Simulation summary

PBEsol run on CsCuSe in Cmcm finished: θD from the mean sound velocity = 122.6 K